- Si2GeC (space group P3m1, trigonal): GFN1-xTB (tight binding) volume 16.6 Å³/atom
- perovskite LuCrO3: PET-OMat-S (machine-learned potential) (remark: not the ground state) volume 11.0 Å³/atom
- Ca-Sr compound CaSr3 (space group Pm-3m, cubic): SevenNet-l3i5 (machine-learned potential) volume 51.2 Å³/atom
- KRbNO8Br (space group F222): vdW-DF volume 16.8 Å³/atom